Simulation summary

formula; space group; system; theory; result
monoclinic C7H8N2OS; P21/c; -; r2SCAN+rVV10 shifted to the HSE06 gap; "direct absorption edge (α = 1 μm⁻¹) 4.48 eV; calculated absorption onset relative to the band gap 0.04 eV; direct absorption edge (α = 10 μm⁻¹) 4.48 eV; direct contribution to the absorption coefficient at 589 nm 0.00 per μm; ideal solar cell efficiency for a 0.5 μm thick absorber with direct absorption only 0.0 %"
Na4HfTe4; I-42m; -; r2SCAN+rVV10 shifted to the HSE06 gap; "direct absorption edge (α = 1 μm⁻¹) 3.15 eV; calculated absorption onset relative to the band gap 0.27 eV; direct absorption edge (α = 10 μm⁻¹) 3.37 eV; direct contribution to the absorption coefficient at 589 nm 0.00 per μm; ideal solar cell efficiency for a 0.5 μm thick absorber with direct absorption only 2.9 %"
CoPd5As; P4/mmm; -; r2SCAN; site-resolved magnetic moment (Co) 2.46 Bohr magnetons
MgIr3Si7; R-3c; 193Ir Mössbauer spectrum; r2SCAN; Ir IS vs. Ir metal 0.58 mm/s
monoclinic Y2RhSi2; C2/m; -; r2SCAN; DOS at the Fermi level 0.40 per eV per atom
tetragonal Cd2GeSe4; I-42m; -; r2SCAN+rVV10; "in-plane electron effective mass m*ab 0.17 m₀; me* along c 0.30 m₀"
Ag2NiNpO6; R-3; -; r2SCAN+U; calculated bandgap energy 0.0 eV
CuNiF5; P-1; -; r2SCAN+U; "principal EFG component Vzz at the Cu site -19.2 ×10²¹ V/m²; EFG asymmetry parameter η at the Cu site 0.07; unsigned quadrupole coupling constant (QCC) of Cu 102 MHz; max. NQR freq. (Cu) 51.2 MHz; principal EFG component Vzz at the Ni site -5.03 ×10²¹ V/m²; EFG asymmetry parameter η at the Ni site 0.77"